clean (110) facet of W, reaction Mo(PhEt)2 → C16H19Mo* + H* (by C-H scission; Mo(PhEt)2 = bis(ethylbenzene)molybdenum) at a full inhibitor layer of butanethiol (bound by BuSH → C4H9S* + ½ H2; 6.1 per nm²), 1.48 nm² cell, gas at 10 Pa by transition-state theory on rev-vdW-DF2//r2SCAN+rVV10 (remark: not checked against measurements; a structure isn't fully relaxed; from a constrained structure, not a true saddle; the inhibitors move aside, over an unknown barrier; with estimated vibrations) → Arrhenius activation energy of the reaction from the adsorbed state at 250 °C 6.19 eV, log10(k/s⁻¹) from the adsorbed state at 250 °C -48.0, log10 of the reactive sticking probability at 250 °C -62.8
(001)-oriented monoclinic HfO2 with an aminated surface of 3.8 NH2 bridges and 3.8 OH bridges per nm², reaction O-H* + HfCl4 → O-HfCl3* + HCl, 1.06 nm² cell, gas at 10 Pa by transition-state theory on rev-vdW-DF2//r2SCAN+rVV10 (remark: this method missed its lab check on sticking probabilities; the slab has a lower form) → common logarithm of the net per-site reaction rate in s⁻¹ at 150 °C, competition from other reactions ignored 0.9, common logarithm of the net per-site reaction rate in s⁻¹ at 250 °C, competition from other reactions ignored 3.1, common logarithm of the net per-site reaction rate in s⁻¹ at 350 °C, competition from other reactions ignored 4.0, common logarithm of the net per-site reaction rate in s⁻¹ at 450 °C, competition from other reactions ignored 4.0
bare TiN(100), reaction SiMe2(nOct)(NMe2) → SiMe2(nOct)* + NMe2* (SiMe2(nOct)(NMe2) = (dimethylamino)dimethyl(octyl)silane), 1.78 nm² cell, gas at 10 Pa by transition-state theory on optB88-vdW//r2SCAN+rVV10 (remark: r2SCAN+rVV10 missed its lab check on sticking probabilities; crowded by its periodic images; with estimated vibrations) → log10(k/s⁻¹) from the adsorbed state at 250 °C -1.9
clean (110) facet of Cu, reaction [C4H9S]* + HfCl4 → Cl* + [C4H9S]HfCl3 at a full inhibitor layer of butanethiol (bound by BuSH → C4H9S* + ½ H2; 5.6 per nm²), 1.08 nm² cell by r2SCAN+rVV10 (remark: not checked against measurements) → overall energy change of reaction from isolated reactants to isolated products 0.94 eV
bare TiC(100), reaction [C4H9S]* + Hf(NMe2)4 → NMe2* + [C4H9S]Hf(NMe2)3 (Hf(NMe2)4 = tetrakis(dimethylamido)hafnium) at a full inhibitor layer of butanethiol (bound by BuSH → C4H9S* + H*; 2.5 per nm²), 1.21 nm² cell, gas at 10 Pa by transition-state theory on rev-vdW-DF2//r2SCAN+rVV10 (remark: not checked against measurements; from a constrained structure, not a true saddle; the true top may be higher; with estimated vibrations) → Arrhenius activation energy of the reaction from the adsorbed state at 250 °C 1.28 eV, log10(k/s⁻¹) from the adsorbed state at 250 °C -2.6, log10 of the reactive sticking probability at 250 °C -14.9
Si(100)-(2×1) with Cl-Si-Si-Cl surface dimers (one Cl per dimer atom), tricarbonyl(trimethylenemethane)ruthenium adsorbed, 1.18 nm² cell by HSE06-D3(BJ)//r2SCAN+rVV10 (remark: not checked against measurements) → molecular adsorption energy (negative if bound) -0.40 eV
a-SiO2 with a surface OH coverage of 4.1 per nm², reaction O-H* + MoCl5 → O-MoCl4* + HCl at a full inhibitor layer of (dimethylamino)dimethyl(octyl)silane (bound by SiMe2(nOct)(NMe2) + H* → SiC10H23* + C2H7N; 2.8 per nm²), less one molecule per cell,, 1.45 nm² cell by r2SCAN+rVV10 (remark: not checked against measurements; one patch of a glass that a learned potential made; the reference layer relaxed to a lower form; the slab has a lower form) → transition-state energy relative to the separated reactants -0.07 eV, reaction barrier from the adsorbed state 0.59 eV, TS energy on the inhibited surface relative to that on the uninhibited surface, each at its best site 0.34 eV, reaction energy to the adsorbed products, relative to the separated reactants -0.09 eV, overall energy change of reaction from isolated reactants to isolated products -0.06 eV
Ge(100)-(2×1), with one H on each dimer atom, reaction aniline → NHPh* + H* (by N-H scission), 1.28 nm² cell, gas at 10 Pa by transition-state theory on ωB97M-V//r2SCAN+rVV10 (remark: r2SCAN+rVV10 missed its lab check on sticking probabilities) → Arrhenius activation energy of the reaction from the adsorbed state at 250 °C 1.20 eV, log10(k/s⁻¹) from the adsorbed state at 250 °C -0.2, base-10 logarithm of the reverse rate coefficient in s⁻¹ at 250 °C 3.7, log10 of the one-way (forward) rate per site in s⁻¹ at 250 °C, with no reverse reaction -8.5
amorphous Al2O3 with 7.2 OH per nm², carrying the product of O-H* + MoO2Br2 → O-MoO2Br* + HBr, reaction MoO2Br* + H2 → MoHO2* + HBr, 1.11 nm² cell by r2SCAN+rVV10 (remark: one patch of a glass that a learned potential made; the slab has a lower form) → dTS(H–Br) of the bond formed in the reaction 1.66 Å, dTS(Mo–H) of the bond formed in the reaction 1.83 Å, H-H separation in the transition state, bond broken in the reaction 1.05 Å, Mo–Br separation at the saddle point for the bond that breaks 2.97 Å, lower bound for the imaginary normal-mode frequency of the first-order saddle point 263 1/cm, zero-point energy difference between the transition state and the separated reactants 0.07 eV
bare Ru(10-10), reaction Hf(NMe2)4 → C8H23HfN4* + H* (by C-H scission; Hf(NMe2)4 = tetrakis(dimethylamido)hafnium) at a full inhibitor layer of aniline (bound by aniline → C6H6N* + ½ H2; 3.3 per nm²), less one molecule per cell,, 0.92 nm² cell by r2SCAN+rVV10 (remark: r2SCAN+rVV10's magnetism here may be an artefact) → TS bond length of the reacting C–H pair 1.18 Å, TS bond length of the reacting H–Ru pair 2.61 Å, TS bond length of the reacting C–Ru pair 2.38 Å
amorphous WO3, OH coverage 4.1 nm⁻² (native WOx model), reaction [C4H9O3P]H* + HfCl4 → [C4H9O3P]HfCl3* + HCl at a full inhibitor layer of butylphosphonic acid (bound by BuPO3H2 + OH* → PC4H10O3* + H2O; 1.4 per nm²), 1.46 nm² cell, gas at 10 Pa by transition-state theory on optB88-vdW//r2SCAN+rVV10 (remark: not checked against measurements; an unconfirmed saddle; one patch of a glass that a learned potential made; with estimated vibrations) → Arrhenius activation energy of the reaction from the adsorbed state at 250 °C 0.41 eV, log10(k/s⁻¹) from the adsorbed state at 250 °C 9.1, log10 of the reactive sticking probability at 250 °C 0.0
bare Mo(110), reaction MoO2Cl2 → MoO2Cl* + Cl* at a full inhibitor layer of iodoethane (bound by EtI → C2H5* + I*; 2.6 per nm²), less one molecule per cell,, 1.54 nm² cell by rev-vdW-DF2//r2SCAN+rVV10 (remark: not checked against measurements; the inhibitors move aside, over an unknown barrier) → reaction energy to the adsorbed products, relative to the separated reactants -4.48 eV